1. Sr2CuSi2O7 [P-421m]: r²SCAN-L largest single-site spin moment (m_max) 0.666 μ_B